DFT results

[DFT (PBEsol)] cubic Pt₃In₇ [#229], neutral interstitial Pt (Ptᵢ), periodic cell with 40 atoms: N(E) within ~0.4 eV of E_F = 0.281 states/eV per atom
[DFT (r2SCAN)] hexagonal close-packed zinc metal: N(E) within ~0.4 eV of E_F = 0.199 states/eV per atom
[DFT (r2SCAN)] trigonal IrCo₂Pt₃ [#164]: N(E) within ~0.4 eV of E_F = 1.017 states/eV per atom, near-E_F spin polarization = -33.38 %, largest local spin magnetic moment μ_spin = 2.080 μ_B
[DFT (PBEsol)] tetragonal TiIrO₄ [#113], neutral O vacancy defect (VO) (next to 1 Ir and 2 Ti), periodic cell with 24 atoms: N(E) within ~0.4 eV of E_F = 0.373 states/eV per atom
[DFT (r2SCAN)] Hf3Nb2CN4 [R-3m], neutral Nb vacancy, 40-atom cell: N(E) within ~0.4 eV of E_F = 0.277 states/eV per atom
[DFT (PBE)] hexagonal Ti₆GaBSb [#174], neutral interstitial H (Hᵢ), periodic cell with 27 atoms: N(E) within ~0.4 eV of E_F = 0.711 states/eV per atom
[DFT (PBE)] rhombohedral K₂PbP₃ [#166] (remark: doubtful): N(E) within ~0.4 eV of E_F = 0.328 states/eV per atom
[DFT (PBE)] trigonal Ti₅ZrN₆ [#164]: N(E) within ~0.4 eV of E_F = 0.409 states/eV per atom
[DFT (PBEsol)] rock-salt scandium(III) nitride [#225]: N(E) within ~0.4 eV of E_F = 0.038 states/eV per atom
[DFT (LDA)] PtNiSi2 [Pmn21], Fe substituting for Ni, 1 in 8: N(E) within ~0.4 eV of E_F = 0.270 states/eV per atom
[DFT (PBE)] cubic Si₄GeC₃ [#215], neutral Si on the C site (SiC), periodic cell with 64 atoms: N(E) within ~0.4 eV of E_F = 0.119 states/eV per atom
[DFT (r2SCAN)] tetragonal Ti₅C₂N₃ [#139], substitutional Hf impurity at the Ti site (HfTi) (next to 2 C and 4 N), doped with 20% hafnium: N(E) within ~0.4 eV of E_F = 0.306 states/eV per atom
[revPBE] CuGaTe2 [R3m] (remark: doubtful: the average over energy may be far from the value at the Fermi level itself, and can even change the other way): N(E) within ~0.4 eV of E_F = 0.189 states/eV per atom
[DFT (PBEsol)] tetragonal Mg₄PbP₂As₂ [#123] (remark: doubtful): N(E) within ~0.4 eV of E_F = 0.475 states/eV per atom
[DFT (PBE)] BaCuP [P63/mmc]: N(E) within ~0.4 eV of E_F = 0.212 states/eV per atom
[RPBE] Tl2AgTiF6 [Fm-3m] (remark: doubtful): N(E) within ~0.4 eV of E_F = 0.489 states/eV per atom